Calculated properties

Within r²SCAN with HSE06 band edges, Na on Ag's site in Na3AgO2 (Ibam) (in the growth that favours it most) is found to have an E_f(q = 0, EF = E_VBM) of 0.31 eV.